Simulation summary

Fe in Fm-3m, spins ferromagnetic by r²SCAN+rVV10 (remark: doubtful) → highest spin moment of any atom 2.846 Bohr magnetons; vs experimental value: Fe (fcc, Fm-3m): ordered moment 0.7 μB (for Fe, metastable fcc phase)
spinel magnesium thiochromite by HSE06 → highest spin moment of any atom 3.130 Bohr magnetons
Rb4MnO3 (rubidium manganese oxide) in P-1 by PBE+U → highest spin moment of any atom 4.430 Bohr magnetons
LuSbV2O8 in I-4m2 by r2SCAN → highest spin moment of any atom 0.000 Bohr magnetons
Sr2TiMoO6 (strontium titanium molybdenum oxide) in I4/m, -4.5% uniaxial strain along [100], other dimensions held by PBE (remark: doubtful) → highest spin moment of any atom 0.000 Bohr magnetons, strain energy per atom 24.76 meV atom⁻¹
NaCrP2S7 in C2, +1.2% biaxial strain in the (001) plane by PBE0 → highest spin moment of any atom 3.009 Bohr magnetons
Fe5Co4Ni intermetallic in P4/mmm by PBEsol → highest spin moment of any atom 2.715 Bohr magnetons
V3Ag3B (vanadium silver boride) in Fd-3m by PBE → highest spin moment of any atom 0.000 Bohr magnetons
ordered VS1.5Se0.5, 2D slab, +4% biaxial strain in its plane by HSEsol (remark: doubtful: the run may have ended in a false, metastable or unconverged electronic or spin state) → highest spin moment of any atom 1.220 Bohr magnetons
Cs2CuNiF6 in P4/mmm by r2SCAN → highest spin moment of any atom 1.780 Bohr magnetons
Lu2FeCo3 intermetallic in P63/mmc by PBE → highest spin moment of any atom 2.250 Bohr magnetons
LaCo7O12 (lanthanum cobalt oxide) in Im-3 by r2SCAN → highest spin moment of any atom 1.890 Bohr magnetons